Calculated properties

According to r2SCAN+rVV10, tetragonal Rb2AsI5 [I4mm] has a zz component of the Rb electric-field-gradient tensor in its principal axis system of -0.60 ×10²¹ V/m², an EFG asymmetry parameter η at the Rb site of 0.70, a magnitude of the Rb quadrupole coupling constant of 1.94 MHz, a highest zero-field quadrupole resonance frequency of the Rb nuclei of 1.04 MHz, a zz component of the As electric-field-gradient tensor in its principal axis system of -5.24 ×10²¹ V/m² and an EFG asymmetry parameter η at the As site of 0.00.
According to DFT-r2SCAN, tetragonal AgPd2Y3 [P4/mmm] has a stiffness matrix element C11 of 130 GPa, a stiffness matrix element C12 of 69.2 GPa, a stiffness matrix element C13 of 63.1 GPa, a stiffness matrix element C33 of 133 GPa, a stiffness matrix element C44 of 30.2 GPa and a stiffness matrix element C66 of 31.6 GPa.
At the r2SCAN+rVV10 level, Ba2InAsTe5 [Cmc21] shows a 4s-projected electron count per As site in the occupied bands of 1.9, a VBM-referenced center of mass of the occupied As 4s partial DOS of -10.27 eV, a 4p-projected electron count per As site in the occupied bands of 2.9, a VBM-referenced center of mass of the occupied As 4p partial DOS of -3.50 eV, a 5s-projected electron count per Te site in the occupied bands of 1.8 and a VBM-referenced center of mass of the occupied Te 5s partial DOS of -10.23 eV.
At the DFT-r2SCAN level, rhombohedral octalithium stannate [R-3] shows a stiffness matrix element C15 of 24.8 GPa.
According to DFT-HSE06, tetragonal GaBa4Sb4 [P42/nmc] has a computed band gap of 0.00 eV.
At the DFT-r2SCAN level, rhombohedral Zn2Rh7Ba3 [R-3m] shows a reflectance at a wavelength of 450 nm of 53 %, a reflectance at a wavelength of 550 nm of 56 %, a reflectance at a wavelength of 633 nm of 60 % and a reflectance at a wavelength of 650 nm of 60 %.
At the DFT-HSE06 level, Bi2(SO4)3 [C2/c] shows a computed band gap of 6.02 eV.
At the DFT-r2SCAN level, trigonal MgBa3Si2O8 [P-3] shows a stiffness matrix element C11 of 190 GPa, a stiffness matrix element C12 of 75.0 GPa, a stiffness matrix element C13 of 41.1 GPa, a stiffness matrix element C33 of 212 GPa, a stiffness matrix element C44 of 42.1 GPa and a stiffness matrix element C14 of 0.9 GPa.
At the DFT-r2SCAN level, SrCoRuSi2 [I-4m2] shows a reflectance dip wavelength of 470 nm and a reflectivity at the dip of 37 %.
According to DFT-r2SCAN, Rb2Na4P6O18·6H2O [P-1] has an incompressibility of 27 GPa.
At the DFT-r2SCAN level, rhombohedral Ir5Sr6O15 [R32] shows an enthalpy of formation of -1.91 eV/atom.
According to r2SCAN+rVV10, orthorhombic HfCs2Se3 [Cmcm] has a cell volume per atom of 36.4 Å³/atom.
At the r2SCAN+U level, CaNi2O4 [Pbcm] shows a magnitude of the Ni quadrupole coupling constant of 12.9 MHz and a highest zero-field quadrupole resonance frequency of the Ni nuclei of 7.37 MHz.
At the DFT-r2SCAN level, hexagonal Ca3BO3As [P63/mmc] shows a me* in the ab plane of 0.39 m₀ and an electron effective mass along c of 0.95 m₀.
At the r2SCAN+rVV10 level, triclinic C11H12O6 [P-1] shows a shear modulus of 6.5 GPa, a modulus of elasticity of 16.8 GPa, a Poisson ratio of 0.30, a calculated density of 1.58 g/cm^3, a bulk modulus of elasticity of 13.0 GPa and a universal anisotropy index A^U of 5.5.
At the DFT-r2SCAN level, tetragonal AgPd6Mo [P4/mmm] shows a 4d-projected electron count per Mo site in the occupied bands of 5.0, a centroid of the occupied Mo 4d PDOS (EF = 0) of -3.20 eV, a 4d-projected electron count per Pd site in the occupied bands of 9.3, a centroid of the occupied Pd 4d PDOS (EF = 0) of -2.89 eV, a 4d-projected electron count per Ag site in the occupied bands of 9.8 and a centroid of the occupied Ag 4d PDOS (EF = 0) of -4.21 eV.